When Si2Ti2V in P4/mbm is calculated with DFT-PBEsol (remark: doubtful: two programs disagree under PBEsol), the extinction coefficient κ (λ = 589 nm) is 3.015.
When Ba3InO in Pm-3m is calculated with DFT-HSE06, the N(E) within ~0.4 eV of E_F is 0.695 states/eV per atom.
When an Ir atom occupying a Te lattice site (6-fold site) in beta-As2Te3 (1 of 21 replaced) is calculated with r2SCAN+D3(BJ) (remark: doubtful: the k-mesh, or the interpolation on it, may be too coarse), the lattice parameter c is 28.69 Å and the volumetric strain based on volume per atom is -6.134 %.
When a Hf atom occupying a Cr lattice site in A15 Cr3Si (1 of 24 replaced) is calculated with DFT-HSE06 (remark: doubtful: it includes the strain energy of another functional's geometry), the ΔE_sub is 0.36 eV.